| formula | space group | case | method | remark | result |
|---|---|---|---|---|---|
| Si dangling bond (back-bonded to two Ge and one O) near the HfO2/SiO2/Si0.75Ge0.25(001) interface with Si0.75Ge0.25 strained to Si | - | 0.4 Å into the Si0.75Ge0.25 from interface 4, the lower (001) face of Si0.75Ge0.25 against SiO2, total charge 0, reaction: Si-H + H′2 → Si-H′ + HH′ | r2SCAN | one path at one site in one model; the reactants have a lower arrangement; only H's modes are counted; the same calculation in HSE06 missed its lab check | zero-point energy correction to the forward activation energy, with hydrogen -0.055 eV; change in forward barrier height due to zero-point energy, deuterated -0.039 eV; ΔE_ZPE,rev (H) -0.028 eV; change in reverse barrier height due to zero-point energy, D case -0.020 eV; zero-point energy correction to the reaction energy, with hydrogen -0.027 eV; change in reaction energy due to zero-point energy, deuterated -0.019 eV |
| amorphous mixed oxide of indium, gallium and zinc in the atomic proportions 3:2:1 | - | O atom (bonded to 2 In and 1 Ga; 2.65 Å from the defect) at interstitial H (charge +1; as a hydroxyl; nearest metals In at 2.4 Å, In at 2.6 Å, Ga at 2.6 Å, Ga at 2.6 Å and Zn at 2.7 Å) | r2SCAN | not checked against measurements; a learned potential made the glass; without the cell's charged background, about 0.2 eV higher per unit of positive charge; with the core hole its sign may differ | initial-state ΔBE(O 1s) vs. the O mean in the defect-free film -0.11 eV; ΔE_B(O 1s, initial state) with respect to the same site in the defect-free cell 0.00 eV |
| surface dissociation step C2H2(ad) → 2 CH(ad) on molybdenum(321) | - | - | optB88-vdW//rev-vdW-DF2 | the same calculation in rev-vdW-DF2 missed its lab check | energy barrier for the surface reaction from the adsorbed initial state 1.31 eV; transition-state energy referenced to the vapor-phase reactant -2.37 eV |
| otherwise clean Si(001)-(2×1) with a Ge top layer | - | reaction SiCl3* → SiCl2* + Cl* (decomposition of an adsorbed fragment; the group's Cl moves to a surface Ge atom that is two bonds from its site, and its Si atom bonds to a surface Ge atom that is two bonds from its site) at the two atoms of one dimer (Ge-SiCl3 and Ge-Cl), A = 2.36 nm² per surface cell | HSE06-D3(BJ)//r²SCAN+rVV10 | not checked against measurements; a state with two lone dangling bonds may have a lower, spin-polarized form | reaction energy, E(products) − E(reactants) 0.33 eV |
| O vacancy decorated with 2 F near the interface of amorphous SiO2 on amorphous InGaZnO4 (model no. 2) | - | distance from interface 1 into the amorphous SiO2: 0.4 Å | HSE06 | one site in one model; includes a wider rearrangement of the stack; not checked against measurements | binding energy relative to 2 separated F interstitials 5.4 Å deep in amorphous SiO2 (positive for binding), with the Fermi level at the a-InGaZnO4 VBM 3.65 eV; BE (positive if bound) vs. 2 separate interstitial F 5.4 Å into a-SiO2, E_F at the a-InGaZnO4 gap centre 6.28 eV; dissociation energy into 2 separate interstitial F atoms 5.4 Å into amorphous SiO2 (positive if bound), Fermi level at the conduction band minimum of amorphous InGaZnO4 5.43 eV |
| a-SiO2 | - | reaction Si-O + H2 → Si-H + H-O of one molecule with one Si-O bond, for one 1.62 Å Si–O bond chosen for its low-energy transition state, attacked Si coordinated by 4 O, leaving O by 2 Si, Si–O–Si angle 132° | rev-vdW-DF2 on r²SCAN+rVV10 geometries | the same calculation in r2SCAN+rVV10 missed its lab check on reaction energies; a learned potential made the glass | reaction energy relative to the gas-phase molecule and the pristine glass (negative = exothermic) 0.41 eV |
| gas-phase ligand exchange Ru(C2H5)Cp(CO)2 + Si2H6 → RuHCp(CO)2 + CH3CH2SiH2SiH3 | - | - | PW6B95-D3(BJ)//ωB97X-D3(BJ) | not checked against measurements; part of the path wasn't followed, so the barrier may be higher | enthalpy of activation at 298 K (singlet pathway, from separated reactants) 163.1 kJ/mol |
| H-covered Ge(001)-2×1, with its top layer of Si | - | band of the rock of SiH2 bonded to two Ge (2 modes per cell) at the reacting site before the step H* + H* → H2(g) (with both atoms from the first of two neighbouring top atoms that aren't dimerised (SiH-H and SiH-H); each site atom also has an outer H), 2.6 nm² cell | PBEsol | not checked against measurements; rough, from few k-points | sum of the two in-plane components of the infrared intensity per cell 120 km/mol |
| bond cleavage in isolated TiO(OH)2⁻ giving TiO(OH)⁻ + OH | - | - | ωB97M-V//ωB97X-D3(BJ) | not checked against measurements; a ground state's spin is unsure | ΔE of dissociation at 0 K 5.35 eV |
| GaInZnO4 | R3m, No. 160 | vanadium-on-In substitution, ordered cell, q = +2, no phonon-electron scattering, isotropic average | PBEsol (partly with r²SCAN force constants) + T-matrix and Boltzmann transport | the same calculation in r2SCAN missed its lab check on dopants that give free carriers; the defect's scattering is probably a little low; the change in the bonds probably reaches beyond the atoms calculated; the real, disordered material conducts heat much less well | defect concentration n_d that lowers κ_L by 10% at 300 K 2.4e+19 cm^-3; defect concentration n_d that lowers κ_L by 50% at 300 K 4.9e+20 cm^-3 |
| freestanding Al2O3 thin film with (001) surfaces and 7 cation layers derived from the bulk θ structure (C2/m) | - | orientation given in the axes of a 11.8 × 2.9 × 5.6 Å cell, both faces clean | r²SCAN+rVV10 | not checked against measurements | ECoN in cation layer 1 (numbered from the side with the higher vacuum level) 4.0; ECoN in cation layer 2 (numbered from the side with the higher vacuum level) 4.9; ECoN in cation layer 3 (numbered from the side with the higher vacuum level) 4.9; ECoN in cation layer 4 (numbered from the side with the higher vacuum level) 4.9; ECoN in cation layer 5 (numbered from the side with the higher vacuum level) 4.9; ECoN in cation layer 6 (numbered from the side with the higher vacuum level) 4.8 |
| the gas-phase dissociative electron attachment e⁻ + C7F8 → C7F7 (SMILES F[C](F)c1c(F)c(F)c(F)c(F)c1F) + F⁻ | - | parent molecule: octafluorotoluene | PBE0-D3(BJ)//ωB97X-D3(BJ) | not checked against measurements | thermodynamic threshold (T = 0 K) 1.59 eV |